Relaxed structures from a DFT study of these cases:
- the etch step (*Si)(*SiH)SiF2 + H2O2(g) → (*SiH)SiF2(OH) + *Si(OH) (H2O2 breaking the Si-Si back bond; once the site has reacted with 1 HF) on Si(110), with one H on each top Si atom
- the etch step H2O2(g) → H2O (near the surface, with no covalent bond to it) + O (on the site's own Si and its neighbour Si), with the surface's Si-Si parted (the first reaction of H2O2 near the Si-Si back bond of (*Si)(*SiH)SiF2; once the site has reacted with 1 HF) on Si(110), with one H on each top Si atom

They can include metastable forms, forms that only their symmetry keeps from distorting, and reference structures, such as a clean host or a free molecule. Many lattices were held, and may come from another functional. Learned potentials proposed many of the starting structures, and made any amorphous part.

A slab (2 F, 26 H, 2 O and 60 Si atoms), relaxed in r2SCAN+rVV10 with the first 24 atoms held:
90
Lattice="11.531 0 0 0 10.8715 0 0 0 27.5" pbc="T T F"
H 0 0.874 6
H 3.844 0.874 6
H 7.687 0.874 6
H 1.922 3.203 6
H 5.766 3.203 6
H 9.609 3.203 6
H 0 6.309 6
H 3.844 6.309 6
H 7.687 6.309 6
H 1.922 8.639 6
H 5.766 8.639 6
H 9.609 8.639 6
Si 0 0 7.214
Si 3.844 0 7.214
Si 7.687 0 7.214
Si 1.922 4.077 7.214
Si 5.766 4.077 7.214
Si 9.609 4.077 7.214
Si 0 5.436 7.214
Si 3.844 5.436 7.214
Si 7.687 5.436 7.214
Si 1.922 9.513 7.214
Si 5.766 9.513 7.214
Si 9.609 9.513 7.214
Si 3.852 1.365 9.121
Si 7.684 1.362 9.131
Si 11.515 1.376 9.114
Si 1.924 2.709 9.119
Si 9.597 2.726 9.125
Si 0.004 6.79 9.119
Si 3.853 6.792 9.121
Si 7.685 6.785 9.137
Si 9.611 8.142 9.116
Si 1.925 8.152 9.12
Si 5.772 8.154 9.128
Si 5.765 2.73 9.154
Si 3.857 0.013 11.037
Si 11.508 0.029 11.027
Si 1.931 4.063 11.035
Si 0.007 5.408 11.018
Si 3.842 5.434 11.04
Si 5.78 9.524 11.04
Si 9.613 9.496 11.027
Si 1.902 9.576 10.987
Si 7.709 10.866 11.043
Si 5.768 4.061 11.119
Si 9.604 4.065 11.058
Si 7.68 5.421 11.063
Si 3.765 6.941 12.837
Si 0.013 6.786 12.901
Si 9.604 8.088 12.91
Si 1.851 8.244 12.884
Si 3.855 1.335 12.983
Si 7.737 1.292 13.002
Si 0.009 1.36 12.971
Si 5.81 2.645 13.04
Si 1.944 2.71 12.959
Si 9.621 2.72 12.993
Si 7.644 6.773 12.981
Si 5.751 8.186 12.967
H 5 4.959 14.372
Si 3.705 5.636 14.73
Si 1.951 4.11 14.842
Si 0.051 5.467 14.831
Si 9.665 9.402 14.819
Si 1.914 9.514 14.849
Si 9.68 4.127 14.885
Si 7.745 5.457 14.939
Si 5.761 9.507 14.916
Si 7.76 10.725 14.88
Si 3.835 10.847 14.893
Si 11.52 10.835 14.86
Si 6.195 3.696 15.136
F 7.156 2.655 15.938
H 0.067 6.351 16.035
H 3.941 6.376 15.997
H 9.706 8.528 16.03
H 1.902 8.578 16.013
H 11.464 0.818 16.085
H 3.749 0.879 16.073
H 2.018 3.309 16.098
H 9.751 3.282 16.111
H 7.748 6.345 16.139
H 5.736 8.59 16.092
H 7.963 0.576 16.157
F 5.006 3.64 16.249
H 6.675 1.154 17.595
O 5.834 0.674 17.652
H 4.713 2.196 17.733
O 5.032 1.6 18.43

A slab (2 F, 26 H, 2 O and 60 Si atoms), relaxed in r2SCAN+rVV10 with the first 24 atoms held:
90
Lattice="11.531 0 0 0 10.8715 0 0 0 27.5" pbc="T T F"
H 0 0.874 6
H 3.844 0.874 6
H 7.687 0.874 6
H 1.922 3.203 6
H 5.766 3.203 6
H 9.609 3.203 6
H 0 6.309 6
H 3.844 6.309 6
H 7.687 6.309 6
H 1.922 8.639 6
H 5.766 8.639 6
H 9.609 8.639 6
Si 0 0 7.214
Si 3.844 0 7.214
Si 7.687 0 7.214
Si 1.922 4.077 7.214
Si 5.766 4.077 7.214
Si 9.609 4.077 7.214
Si 0 5.436 7.214
Si 3.844 5.436 7.214
Si 7.687 5.436 7.214
Si 1.922 9.513 7.214
Si 5.766 9.513 7.214
Si 9.609 9.513 7.214
Si 3.852 1.366 9.122
Si 7.685 1.362 9.132
Si 11.515 1.376 9.113
Si 1.923 2.709 9.12
Si 9.598 2.726 9.125
Si 0.004 6.789 9.121
Si 3.852 6.792 9.12
Si 7.686 6.784 9.137
Si 9.611 8.143 9.118
Si 1.924 8.151 9.121
Si 5.772 8.153 9.124
Si 5.765 2.73 9.153
Si 3.857 0.011 11.038
Si 11.507 0.03 11.028
Si 1.931 4.062 11.036
Si 0.008 5.409 11.023
Si 3.841 5.433 11.038
Si 5.782 9.525 11.032
Si 9.613 9.497 11.03
Si 1.901 9.578 10.987
Si 7.709 10.868 11.046
Si 5.768 4.062 11.117
Si 9.607 4.062 11.059
Si 7.683 5.419 11.06
Si 3.761 6.943 12.83
Si 0.011 6.789 12.909
Si 9.602 8.094 12.918
Si 1.851 8.249 12.887
Si 5.753 8.176 12.946
Si 3.86 1.336 12.983
Si 7.733 1.288 13.011
Si 0.009 1.36 12.972
Si 5.81 2.65 13.038
Si 1.946 2.709 12.962
Si 9.618 2.716 12.993
Si 7.648 6.768 12.978
H 5.01 4.979 14.331
Si 3.714 5.64 14.721
Si 1.961 4.112 14.844
Si 0.053 5.462 14.835
Si 9.664 9.408 14.831
Si 9.679 4.121 14.885
Si 7.744 5.451 14.936
Si 1.919 9.522 14.855
Si 5.772 9.48 14.896
Si 7.753 10.725 14.899
Si 3.858 10.836 14.886
Si 11.521 10.84 14.866
Si 6.168 3.713 15.132
F 7.09 2.633 15.942
H 0.065 6.343 16.041
H 3.971 6.37 15.989
H 9.712 8.53 16.038
H 1.91 8.586 16.02
H 11.468 0.825 16.088
H 3.833 0.859 16.085
H 2.039 3.314 16.101
H 9.74 3.272 16.109
H 7.747 6.341 16.135
H 5.729 8.537 16.05
H 7.896 0.571 16.185
F 4.989 3.703 16.24
H 6.345 1.555 17.444
O 5.861 10.652 17.89
H 4.919 10.555 18.088
O 6.052 1.169 18.286

A slab (2 F, 26 H, 2 O and 60 Si atoms), relaxed in r2SCAN+rVV10 with the first 24 atoms held:
90
Lattice="11.531 0 0 0 10.8715 0 0 0 27.5" pbc="T T F"
H 0 0.874 6
H 3.844 0.874 6
H 7.687 0.874 6
H 1.922 3.203 6
H 5.766 3.203 6
H 9.609 3.203 6
H 0 6.309 6
H 3.844 6.309 6
H 7.687 6.309 6
H 1.922 8.639 6
H 5.766 8.639 6
H 9.609 8.639 6
Si 0 0 7.214
Si 3.844 0 7.214
Si 7.687 0 7.214
Si 1.922 4.077 7.214
Si 5.766 4.077 7.214
Si 9.609 4.077 7.214
Si 0 5.436 7.214
Si 3.844 5.436 7.214
Si 7.687 5.436 7.214
Si 1.922 9.513 7.214
Si 5.766 9.513 7.214
Si 9.609 9.513 7.214
Si 3.852 1.367 9.121
Si 7.684 1.363 9.134
Si 11.515 1.376 9.113
Si 1.922 2.709 9.119
Si 9.598 2.726 9.125
Si 0.003 6.789 9.122
Si 3.852 6.792 9.12
Si 7.686 6.784 9.137
Si 9.611 8.143 9.119
Si 1.924 8.152 9.121
Si 5.772 8.152 9.123
Si 5.765 2.731 9.156
Si 3.857 0.013 11.036
Si 11.508 0.032 11.028
Si 1.929 4.06 11.036
Si 0.007 5.41 11.025
Si 3.839 5.431 11.036
Si 5.781 9.527 11.026
Si 9.613 9.501 11.03
Si 1.901 9.579 10.987
Si 5.767 4.06 11.123
Si 9.607 4.061 11.061
Si 7.683 5.416 11.059
Si 7.708 10.87 11.051
Si 3.751 6.939 12.828
Si 0.012 6.795 12.908
Si 9.602 8.1 12.917
Si 5.747 8.164 12.929
Si 1.849 8.256 12.889
Si 3.861 1.328 12.986
Si 7.73 1.292 13.019
Si 0.011 1.36 12.972
Si 1.95 2.705 12.961
Si 9.62 2.716 12.998
Si 7.651 6.769 12.974
Si 5.806 2.652 13.05
H 5.025 4.996 14.359
Si 3.716 5.636 14.721
Si 1.965 4.108 14.841
Si 0.062 5.465 14.831
Si 9.663 9.415 14.833
Si 9.688 4.128 14.885
Si 7.752 5.455 14.931
Si 1.918 9.522 14.865
Si 5.763 9.482 14.86
Si 7.743 10.723 14.905
Si 3.849 10.842 14.902
Si 11.522 10.843 14.867
Si 6.201 3.698 15.153
F 7.149 2.639 15.927
H 0.074 6.343 16.039
H 3.936 6.383 15.989
H 5.751 8.524 16.014
H 9.726 8.527 16.033
H 1.9 8.576 16.021
H 11.466 0.832 16.087
H 3.849 0.878 16.082
H 2.033 3.31 16.098
H 9.752 3.287 16.114
H 7.762 6.351 16.127
H 7.825 0.549 16.208
F 5.031 3.715 16.268
H 4.51 8.811 17.445
O 4.097 9.471 18.027
O 5.155 10.466 18.076
H 5.472 10.34 18.981

A slab (2 F, 26 H, 2 O and 60 Si atoms), relaxed in r2SCAN+rVV10 with the first 24 atoms held:
90
Lattice="11.531 0 0 0 10.8715 0 0 0 27.5" pbc="T T F"
H 0 0.874 6
H 3.844 0.874 6
H 7.687 0.874 6
H 1.922 3.203 6
H 5.766 3.203 6
H 9.609 3.203 6
H 0 6.309 6
H 3.844 6.309 6
H 7.687 6.309 6
H 1.922 8.639 6
H 5.766 8.639 6
H 9.609 8.639 6
Si 0 0 7.214
Si 3.844 0 7.214
Si 7.687 0 7.214
Si 1.922 4.077 7.214
Si 5.766 4.077 7.214
Si 9.609 4.077 7.214
Si 0 5.436 7.214
Si 3.844 5.436 7.214
Si 7.687 5.436 7.214
Si 1.922 9.513 7.214
Si 5.766 9.513 7.214
Si 9.609 9.513 7.214
Si 3.851 1.365 9.123
Si 7.684 1.362 9.133
Si 11.515 1.375 9.113
Si 1.922 2.709 9.117
Si 9.598 2.726 9.125
Si 0.003 6.79 9.121
Si 3.851 6.793 9.12
Si 7.686 6.785 9.136
Si 9.611 8.144 9.119
Si 1.924 8.153 9.122
Si 5.771 8.153 9.124
Si 5.764 2.73 9.154
Si 3.856 0.013 11.041
Si 11.508 0.031 11.029
Si 1.927 4.062 11.03
Si 0.006 5.413 11.024
Si 3.837 5.431 11.035
Si 5.78 9.525 11.033
Si 9.613 9.5 11.031
Si 1.902 9.577 10.99
Si 7.708 10.869 11.05
Si 5.766 4.064 11.116
Si 9.608 4.062 11.059
Si 7.685 5.417 11.058
Si 3.753 6.927 12.836
Si 0.011 6.791 12.912
Si 9.604 8.101 12.921
Si 1.851 8.249 12.891
Si 5.746 8.156 12.934
Si 3.854 1.341 12.985
Si 7.73 1.296 13.012
Si 0.01 1.362 12.971
Si 1.942 2.715 12.957
Si 5.805 2.654 13.038
Si 9.619 2.72 12.997
Si 7.654 6.77 12.973
H 5.018 4.988 14.384
Si 3.704 5.633 14.738
Si 1.957 4.1 14.849
Si 0.062 5.465 14.839
Si 9.659 9.422 14.834
Si 9.69 4.128 14.888
Si 7.759 5.461 14.932
Si 1.914 9.523 14.859
Si 5.762 9.472 14.866
Si 7.737 10.725 14.893
Si 3.853 10.835 14.885
Si 11.521 10.848 14.868
Si 6.207 3.708 15.13
F 7.145 2.64 15.908
H 0.072 6.348 16.043
H 3.929 6.382 16.001
H 9.705 8.541 16.04
H 1.904 8.588 16.023
H 3.851 0.838 16.097
H 11.471 0.836 16.088
H 2.016 3.279 16.088
H 9.748 3.282 16.114
H 7.753 6.352 16.13
H 5.731 8.569 16.056
H 7.816 0.546 16.2
F 5.041 3.698 16.271
H 4.069 2.816 17.65
O 3.396 2.582 18.31
O 2.824 3.898 18.552
H 3.18 4.081 19.432

A slab (2 F, 26 H, 2 O and 60 Si atoms), relaxed in r2SCAN+rVV10 with the first 24 atoms held:
90
Lattice="11.531 0 0 0 10.8715 0 0 0 27.5" pbc="T T F"
H 0 0.874 6
H 3.844 0.874 6
H 7.687 0.874 6
H 1.922 3.203 6
H 5.766 3.203 6
H 9.609 3.203 6
H 0 6.309 6
H 3.844 6.309 6
H 7.687 6.309 6
H 1.922 8.639 6
H 5.766 8.639 6
H 9.609 8.639 6
Si 0 0 7.214
Si 3.844 0 7.214
Si 7.687 0 7.214
Si 1.922 4.077 7.214
Si 5.766 4.077 7.214
Si 9.609 4.077 7.214
Si 0 5.436 7.214
Si 3.844 5.436 7.214
Si 7.687 5.436 7.214
Si 1.922 9.513 7.214
Si 5.766 9.513 7.214
Si 9.609 9.513 7.214
Si 3.85 1.365 9.123
Si 7.683 1.362 9.132
Si 11.516 1.373 9.114
Si 1.921 2.708 9.12
Si 9.598 2.723 9.123
Si 0.004 6.791 9.121
Si 3.851 6.793 9.12
Si 7.686 6.787 9.133
Si 9.611 8.145 9.12
Si 1.925 8.154 9.122
Si 5.771 8.153 9.124
Si 5.764 2.727 9.151
Si 3.858 0.016 11.044
Si 11.509 0.026 11.03
Si 1.926 4.06 11.037
Si 0.005 5.412 11.023
Si 3.837 5.427 11.032
Si 7.684 5.416 11.05
Si 5.778 9.525 11.032
Si 9.608 9.502 11.034
Si 1.905 9.577 10.991
Si 7.702 0.001 11.051
Si 5.766 4.064 11.109
Si 9.607 4.061 11.054
Si 3.762 6.918 12.834
Si 0.01 6.799 12.905
Si 9.599 8.103 12.924
Si 1.858 8.243 12.887
Si 5.748 8.156 12.933
Si 3.866 1.343 12.991
Si 7.723 1.302 13.012
Si 0.012 1.361 12.969
Si 1.948 2.709 12.964
Si 5.806 2.675 13.042
Si 9.62 2.713 12.987
Si 7.652 6.763 12.965
H 5.072 5.135 14.611
Si 1.964 4.114 14.842
Si 0.058 5.469 14.825
Si 3.678 5.686 14.777
Si 9.649 9.427 14.836
Si 9.691 4.123 14.869
Si 7.76 5.456 14.924
Si 1.914 9.52 14.854
Si 5.761 9.461 14.871
Si 7.725 10.732 14.892
Si 3.855 10.828 14.886
Si 11.519 10.842 14.862
Si 6.186 3.708 15.155
F 7.17 2.693 15.952
H 0.055 6.339 16.041
H 3.727 6.497 16.019
H 9.692 8.55 16.045
H 1.9 8.594 16.027
H 3.855 0.821 16.103
H 11.476 0.83 16.084
H 2.007 3.319 16.103
H 9.763 3.287 16.102
H 7.835 6.391 16.085
H 5.734 8.552 16.057
H 7.802 0.568 16.193
F 4.94 3.486 16.185
O 5.905 5.718 17.59
H 4.664 4.351 17.894
H 6.675 5.601 18.166
O 4.856 5.146 18.419

A slab (2 F, 26 H, 2 O and 60 Si atoms), relaxed in r2SCAN+rVV10 with the first 24 atoms held:
90
Lattice="11.531 0 0 0 10.8715 0 0 0 27.5" pbc="T T F"
H 0 0.874 6
H 3.844 0.874 6
H 7.687 0.874 6
H 1.922 3.203 6
H 5.766 3.203 6
H 9.609 3.203 6
H 0 6.309 6
H 3.844 6.309 6
H 7.687 6.309 6
H 1.922 8.639 6
H 5.766 8.639 6
H 9.609 8.639 6
Si 0 0 7.214
Si 3.844 0 7.214
Si 7.687 0 7.214
Si 1.922 4.077 7.214
Si 5.766 4.077 7.214
Si 9.609 4.077 7.214
Si 0 5.436 7.214
Si 3.844 5.436 7.214
Si 7.687 5.436 7.214
Si 1.922 9.513 7.214
Si 5.766 9.513 7.214
Si 9.609 9.513 7.214
Si 3.852 1.365 9.128
Si 7.679 1.363 9.132
Si 11.521 1.379 9.108
Si 1.926 2.712 9.118
Si 9.597 2.721 9.122
Si 0.004 6.79 9.119
Si 3.852 6.788 9.122
Si 7.682 6.784 9.136
Si 9.609 8.139 9.113
Si 1.927 8.152 9.123
Si 5.767 8.154 9.126
Si 5.764 2.734 9.164
Si 11.512 0.029 11.013
Si 1.929 4.061 11.036
Si 0.005 5.407 11.018
Si 3.838 5.432 11.041
Si 5.766 9.519 11.039
Si 9.615 9.516 11.005
Si 1.905 9.572 10.995
Si 7.696 10.86 11.039
Si 3.852 0.022 11.054
Si 5.77 4.067 11.136
Si 9.604 4.06 11.051
Si 7.688 5.422 11.061
Si -0.001 6.798 12.891
Si 3.764 6.912 12.855
Si 9.621 8.138 12.892
Si 1.859 8.234 12.892
Si 3.854 1.345 13.01
Si 7.732 1.263 13.011
Si 0.008 1.356 12.952
Si 1.926 2.712 12.963
Si 9.605 2.696 12.972
Si 7.681 6.807 12.95
Si 5.751 8.158 12.95
Si 5.83 2.639 13.057
H 4.685 4.619 14.224
Si 3.618 5.546 14.705
Si 1.816 4.108 14.841
Si 11.485 5.473 14.811
Si 9.685 9.43 14.824
Si 9.623 4.089 14.86
Si 1.916 9.512 14.854
Si 5.771 9.455 14.894
Si 7.749 10.707 14.901
Si 3.858 10.813 14.896
Si 0.005 10.856 14.852
Si 7.933 5.686 15
Si 5.949 3.52 15.256
O 6.526 5.016 15.576
F 7.025 2.591 15.994
H 4.007 6.175 15.99
H 11.489 6.339 16.028
H 8.324 6.695 16.015
H 1.89 8.58 16.022
H 9.775 8.557 16.029
H 3.836 0.791 16.121
H 11.492 0.85 16.069
H 1.863 3.305 16.096
H 9.705 3.278 16.109
H 5.737 8.544 16.075
H 7.86 0.555 16.191
F 4.678 3.272 16.19
H 5.989 5.975 17.269
O 5.849 6.652 17.945
H 5.667 6.159 18.75

A slab (2 F, 26 H, 2 O and 60 Si atoms), relaxed in r2SCAN+rVV10 with the first 24 atoms held:
90
Lattice="11.531 0 0 0 10.8715 0 0 0 27.5" pbc="T T F"
H 0 0.874 6
H 3.844 0.874 6
H 7.687 0.874 6
H 1.922 3.203 6
H 5.766 3.203 6
H 9.609 3.203 6
H 0 6.309 6
H 3.844 6.309 6
H 7.687 6.309 6
H 1.922 8.639 6
H 5.766 8.639 6
H 9.609 8.639 6
Si 0 0 7.214
Si 3.844 0 7.214
Si 7.687 0 7.214
Si 1.922 4.077 7.214
Si 5.766 4.077 7.214
Si 9.609 4.077 7.214
Si 0 5.436 7.214
Si 3.844 5.436 7.214
Si 7.687 5.436 7.214
Si 1.922 9.513 7.214
Si 5.766 9.513 7.214
Si 9.609 9.513 7.214
Si 3.852 1.365 9.123
Si 7.684 1.362 9.133
Si 11.515 1.375 9.113
Si 1.922 2.709 9.118
Si 9.598 2.725 9.124
Si 0.004 6.791 9.121
Si 3.851 6.792 9.12
Si 7.686 6.785 9.135
Si 9.611 8.144 9.119
Si 1.925 8.153 9.122
Si 5.772 8.153 9.124
Si 5.765 2.73 9.155
Si 3.859 0.014 11.042
Si 11.508 0.03 11.027
Si 1.928 4.06 11.035
Si 0.007 5.411 11.024
Si 3.837 5.429 11.033
Si 5.781 9.524 11.032
Si 9.612 9.501 11.031
Si 1.903 9.579 10.989
Si 7.706 0 11.051
Si 5.767 4.063 11.118
Si 9.608 4.06 11.058
Si 7.685 5.415 11.054
Si 3.755 6.933 12.826
Si 0.012 6.795 12.907
Si 9.603 8.101 12.921
Si 5.749 8.159 12.936
Si 1.852 8.252 12.889
Si 3.861 1.337 12.991
Si 7.726 1.294 13.018
Si 0.008 1.358 12.971
Si 1.945 2.705 12.959
Si 5.805 2.662 13.048
Si 9.618 2.714 12.995
Si 7.653 6.768 12.966
H 5.029 5.022 14.426
Si 3.697 5.651 14.733
Si 1.962 4.106 14.839
Si 0.062 5.466 14.831
Si 9.657 9.419 14.836
Si 9.692 4.124 14.882
Si 7.763 5.461 14.925
Si 1.918 9.521 14.861
Si 5.764 9.461 14.877
Si 7.734 10.722 14.899
Si 3.859 10.829 14.89
Si 11.52 10.842 14.867
Si 6.205 3.708 15.151
F 7.16 2.644 15.908
H 0.076 6.343 16.04
H 3.867 6.416 15.996
H 9.707 8.538 16.042
H 1.904 8.585 16.025
H 3.862 0.837 16.097
H 11.47 0.832 16.086
H 2.028 3.309 16.097
H 9.753 3.286 16.113
H 7.808 6.391 16.094
H 5.732 8.55 16.06
H 7.819 0.546 16.205
F 5.035 3.681 16.283
H 5.214 5.157 17.629
O 5.588 6.014 17.885
H 7.465 5.9 17.975
O 6.785 5.564 18.579

A slab (2 F, 26 H, 2 O and 60 Si atoms), relaxed in r2SCAN+rVV10 with the first 24 atoms held:
90
Lattice="11.531 0 0 0 10.8715 0 0 0 27.5" pbc="T T F"
H 0 0.874 6
H 3.844 0.874 6
H 7.687 0.874 6
H 1.922 3.203 6
H 5.766 3.203 6
H 9.609 3.203 6
H 0 6.309 6
H 3.844 6.309 6
H 7.687 6.309 6
H 1.922 8.639 6
H 5.766 8.639 6
H 9.609 8.639 6
Si 0 0 7.214
Si 3.844 0 7.214
Si 7.687 0 7.214
Si 1.922 4.077 7.214
Si 5.766 4.077 7.214
Si 9.609 4.077 7.214
Si 0 5.436 7.214
Si 3.844 5.436 7.214
Si 7.687 5.436 7.214
Si 1.922 9.513 7.214
Si 5.766 9.513 7.214
Si 9.609 9.513 7.214
Si 3.852 1.365 9.123
Si 7.684 1.362 9.133
Si 11.515 1.375 9.112
Si 1.922 2.708 9.118
Si 9.598 2.725 9.124
Si 0.004 6.791 9.121
Si 3.852 6.792 9.119
Si 7.686 6.785 9.135
Si 9.611 8.144 9.119
Si 1.925 8.153 9.121
Si 5.772 8.153 9.124
Si 5.765 2.73 9.155
Si 3.859 0.015 11.043
Si 11.508 0.029 11.026
Si 1.928 4.06 11.033
Si 0.007 5.411 11.022
Si 3.838 5.429 11.032
Si 5.781 9.523 11.033
Si 9.611 9.5 11.032
Si 1.903 9.579 10.988
Si 7.706 -0.001 11.051
Si 5.767 4.063 11.119
Si 9.608 4.061 11.056
Si 7.685 5.415 11.055
Si 3.749 6.925 12.83
Si 0.01 6.792 12.909
Si 5.747 8.146 12.93
Si 9.6 8.097 12.92
Si 1.851 8.249 12.886
Si 3.865 1.346 12.987
Si 7.725 1.303 13.011
Si 0.011 1.359 12.968
Si 1.946 2.708 12.96
Si 9.622 2.715 12.991
Si 7.655 6.759 12.975
Si 5.808 2.675 13.058
H 5.037 5.044 14.432
Si 3.699 5.652 14.744
Si 1.967 4.105 14.841
Si 0.063 5.46 14.83
Si 9.657 9.42 14.831
Si 5.764 9.48 14.849
Si 9.693 4.118 14.88
Si 7.764 5.451 14.936
Si 1.916 9.518 14.857
Si 7.74 10.731 14.889
Si 3.851 10.836 14.885
Si 11.521 10.843 14.863
Si 6.19 3.709 15.176
F 7.152 2.649 15.932
H 0.073 6.34 16.037
H 3.842 6.43 15.997
H 9.7 8.545 16.042
H 1.907 8.586 16.025
H 3.865 0.833 16.1
H 11.47 0.83 16.085
H 2.024 3.301 16.095
H 9.759 3.272 16.105
H 7.845 6.377 16.106
H 5.73 8.589 16.055
H 7.812 0.549 16.198
F 4.993 3.652 16.252
H 6.075 7.138 17.174
O 5.916 6.395 17.779
O 4.673 6.821 18.401
H 4.991 7.038 19.288

A slab (2 F, 26 H, 2 O and 60 Si atoms), relaxed in r2SCAN+rVV10 with the first 24 atoms held:
90
Lattice="11.531 0 0 0 10.8715 0 0 0 27.5" pbc="T T F"
H 0 0.874 6
H 3.844 0.874 6
H 7.687 0.874 6
H 1.922 3.203 6
H 5.766 3.203 6
H 9.609 3.203 6
H 0 6.309 6
H 3.844 6.309 6
H 7.687 6.309 6
H 1.922 8.639 6
H 5.766 8.639 6
H 9.609 8.639 6
Si 0 0 7.214
Si 3.844 0 7.214
Si 7.687 0 7.214
Si 1.922 4.077 7.214
Si 5.766 4.077 7.214
Si 9.609 4.077 7.214
Si 0 5.436 7.214
Si 3.844 5.436 7.214
Si 7.687 5.436 7.214
Si 1.922 9.513 7.214
Si 5.766 9.513 7.214
Si 9.609 9.513 7.214
Si 3.852 1.365 9.123
Si 7.685 1.362 9.133
Si 11.516 1.375 9.113
Si 1.923 2.709 9.119
Si 9.599 2.725 9.126
Si 0.003 6.79 9.122
Si 3.85 6.793 9.121
Si 7.686 6.786 9.133
Si 9.611 8.144 9.118
Si 1.923 8.154 9.123
Si 5.77 8.154 9.124
Si 5.765 2.729 9.152
Si 3.857 0.015 11.041
Si 11.507 0.032 11.03
Si 1.927 4.061 11.035
Si 0.006 5.41 11.025
Si 3.838 5.43 11.035
Si 7.684 5.415 11.049
Si 5.78 9.526 11.032
Si 9.613 9.5 11.03
Si 1.902 9.579 10.991
Si 5.767 4.062 11.113
Si 9.606 4.061 11.06
Si 7.708 10.87 11.051
Si 3.759 6.93 12.834
Si 0.012 6.793 12.909
Si 9.602 8.095 12.915
Si 1.855 8.249 12.891
Si 5.754 8.155 12.932
Si 3.86 1.343 12.986
Si 7.727 1.295 13.017
Si 0.005 1.363 12.975
Si 1.943 2.71 12.962
Si 5.807 2.664 13.04
Si 9.614 2.721 13.002
Si 7.655 6.759 12.964
H 5.011 4.98 14.393
Si 3.705 5.641 14.738
Si 1.956 4.111 14.845
Si 0.056 5.471 14.838
Si 9.659 9.409 14.83
Si 9.678 4.142 14.889
Si 7.747 5.48 14.943
Si 1.919 9.524 14.859
Si 5.766 9.466 14.867
Si 7.741 10.717 14.894
Si 3.86 10.834 14.884
Si 11.517 10.839 14.865
Si 6.21 3.714 15.138
F 7.149 2.602 15.859
H 0.069 6.348 16.047
H 3.924 6.385 16.006
H 9.707 8.531 16.038
H 1.909 8.59 16.025
H 3.867 0.839 16.094
H 11.463 0.824 16.089
H 2.021 3.307 16.099
H 9.747 3.297 16.119
H 7.756 6.419 16.097
H 5.73 8.563 16.056
H 7.835 0.523 16.208
F 5.043 3.669 16.275
H 7.988 3.695 17.884
O 7.397 4.455 17.999
H 5.684 3.688 18.154
O 6.361 3.861 18.827

A slab (2 F, 26 H, 2 O and 60 Si atoms), relaxed in r2SCAN+rVV10 with the first 24 atoms held:
90
Lattice="11.531 0 0 0 10.8715 0 0 0 27.5" pbc="T T F"
H 0 0.874 6
H 3.844 0.874 6
H 7.687 0.874 6
H 1.922 3.203 6
H 5.766 3.203 6
H 9.609 3.203 6
H 0 6.309 6
H 3.844 6.309 6
H 7.687 6.309 6
H 1.922 8.639 6
H 5.766 8.639 6
H 9.609 8.639 6
Si 0 0 7.214
Si 3.844 0 7.214
Si 7.687 0 7.214
Si 1.922 4.077 7.214
Si 5.766 4.077 7.214
Si 9.609 4.077 7.214
Si 0 5.436 7.214
Si 3.844 5.436 7.214
Si 7.687 5.436 7.214
Si 1.922 9.513 7.214
Si 5.766 9.513 7.214
Si 9.609 9.513 7.214
Si 3.842 1.36 9.122
Si 7.691 1.358 9.122
Si 11.525 1.368 9.12
Si 1.921 2.721 9.128
Si 5.766 2.712 9.116
Si 9.604 2.726 9.126
Si 0.001 6.791 9.125
Si 3.844 6.796 9.13
Si 7.69 6.791 9.146
Si 5.769 8.145 9.12
Si 9.614 8.148 9.128
Si 1.919 8.151 9.122
Si 11.528 0.015 11.038
Si 1.927 4.089 11.04
Si 5.762 4.077 11.023
Si 9.606 4.091 11.04
Si 1.906 9.522 11.027
Si 5.773 9.5 11.034
Si 3.847 10.849 11.021
Si 7.7 10.844 11.019
Si 0 5.445 11.053
Si 3.844 5.444 11.055
Si 7.68 5.437 11.084
Si 9.623 9.496 11.052
Si 3.856 1.333 12.929
Si 7.703 1.33 12.921
Si 0.019 1.405 12.936
Si 1.967 2.728 12.948
Si 5.784 2.67 12.888
Si 9.602 2.718 12.936
Si 3.817 6.836 12.954
Si 7.647 6.793 13.026
Si 11.527 6.789 12.987
Si 9.594 8.15 12.993
Si 1.895 8.188 12.953
Si 5.747 8.171 12.973
O 5.821 3.706 14.178
Si 0.002 0.063 14.841
Si 3.841 0.003 14.863
Si 7.685 0.003 14.856
Si 9.665 4.048 14.856
Si 2.003 4.067 14.871
Si 0.06 5.364 14.864
Si 5.761 9.534 14.879
Si 1.897 9.569 14.863
Si 9.632 9.574 14.874
Si 3.599 5.763 15.017
H 5.807 3.357 15.089
Si 8.045 5.722 15.1
H 4.907 5.438 15.604
H 8.847 6.773 15.806
H 2.984 6.769 15.929
H 7.668 0.909 16.049
H 0 0.93 16.058
H 3.853 0.907 16.056
H 1.996 3.201 16.088
H 9.652 3.161 16.058
H 0.036 6.215 16.092
H 5.77 8.648 16.085
H 1.844 8.735 16.097
H 9.688 8.775 16.131
O 6.089 3.598 16.868
Si 6.908 5.02 17
H 6.306 2.911 17.507
F 5.999 6.098 17.729
F 8.079 4.735 18.047
